First-principles data

HSE06@PBE gives ordered Hg0.25Zn0.75Te (space group Amm2, no. 38) (-3% uniaxial strain along [010], other dimensions held) a computed direct band gap of 1.544 eV.